Simulation summary

Compound	Space group	Case	Functional	Remark	Result
iron tetraboride (FeB₄)	Pnnm, #58	(010) surface plane, film thickness 7.9 Å	PBEsol	doubtful	work function 5.84 eV
BiSbTe3	Cm	sheet, 1 layer	r2SCAN+D4	-	ionization potential 5.26 eV
(110)-oriented Sn₄Ni₃ surface	C2/m, #12	film thickness 7.8 Å	PBE	-	surface energy per unit area 1.01 J/m2
(11-20)-oriented AlGaAsSb surface	P3m1, #156	film thickness 8.5 Å	PBE	-	calculated energy gap 1.13 eV